LDA gives Ti5N2 [C2/c] a total magnetic moment per atom of 0.00 μB/atom.
HSE06 predicts that Ba3As2P [P-62m] has a total magnetic moment per atom of 0.00 μB/atom.
r2SCAN predicts that spinel nickel germanate(310) surface has a surface energy γ of 1.85 J m-2.
RPBE predicts that Mn1 Nb1 P1(210) surface [#62] has a N adsorption energy (RPBE) of -1.09 eV.
PBEsol gives Sc3Al [P63/mmc] a density of 3.20 g cm⁻³, a decomposition energy (negative if stable) of -11 meV/atom and a N(EF) of 1.49 per eV per atom.
HSE06 gives Ca2 Ga2 Se5 [#164] a computed bandgap energy of 0.88 eV.
r²SCAN+rVV10 gives Ba3 H5 I1 [#63] a shear modulus of 19 GPa and a tensile modulus of 47 GPa.
r2SCAN predicts that Nd2 S2 Te1 [#164] has a ΔEf of -2.19 eV per atom.
HSE06 predicts that Cu1 O3 Ta1 [#63] has a total magnetic moment per atom of 0.00 μB/atom.
r²SCAN+rVV10 predicts that Bi2 Ca1 La2 [#127] has a density of 7.24 g cm⁻³, a decomposition energy (negative if stable) of 6 meV/atom, a cohesive energy (E_coh) of 4.24 eV per atom and a N(EF) of 0.29 per eV per atom.
r²SCAN+U+rVV10 gives ziesite (copper pyrovanadate) a shear modulus of 29 GPa and a tensile modulus of 77 GPa.
HSE06 with spin-orbit coupling gives spinel cadmium aluminate [#227] a computed bandgap energy of 4.49 eV.
r2SCAN gives Al2 Co1 Fe4 [#166] a ΔEf of -0.20 eV per atom.
r2SCAN gives LaIr3Ge2 [P6/mmm] a ΔEf of -0.72 eV per atom.
r2SCAN gives Cu6 O8 Zr1 [#225] a density of 5.17 g cm⁻³, a decomposition energy (negative if stable) of 61 meV/atom and a cohesive energy (E_coh) of 4.76 eV per atom.
r2SCAN gives Ag1 Ca1 Zn1 [#12] a shear modulus of 17 GPa and a tensile modulus of 47 GPa.